First-principles data

## a free-standing (001) film of 3 cation layers cut from monoclinic (P21/c) HfO2, bare
r²SCAN+rVV10 results
remark: not checked against measurements; it may have no barrier to the lower form; only metastable
surface energy (mean of both faces): 2.2 J/m^2
energy difference E − Em (m: bulk monoclinic P21/c phase): 1228.0 meV per cation
E_rel with respect to the lowest minimum located for this film: 173 meV per cation
vacuum-level difference ΔE_vac between the two sides (absolute value): 0.24 eV

## unsupported 16-cation-layer ZrO2 (112) slab cleaved from the tetragonal P42/nmc phase, 3.6 x 3.6 x 5.2 Å reference cell for hkl, uncovered surfaces
one-shot HSE06 on r²SCAN+rVV10 orbitals and geometries results
remark: not checked against measurements
surface energy (mean of both faces): 1.5 J/m^2
energy difference E − Em (m: bulk monoclinic P21/c phase): 318.0 meV per cation
energy of the parent bulk crystal relative to the bulk monoclinic (P21/c) phase: 96.6 meV per cation